Calculations on rhombohedral MgHgSeS in R3m with r²SCAN + spin-orbit coupling yield a VB spin splitting of 0.00 meV, a conduction-band spin splitting of 0.00 meV and a CB spin-splitting coefficient α of 0.33 eV Å.
Calculations on KPaUO6 in Imma with r²SCAN + spin-orbit coupling yield a VB spin splitting of 0.00 meV, a linear-in-k valence-band spin-splitting parameter of 0.00 eV Å, a conduction-band spin splitting of 0.00 meV and a CB spin-splitting coefficient α of 0.00 eV Å.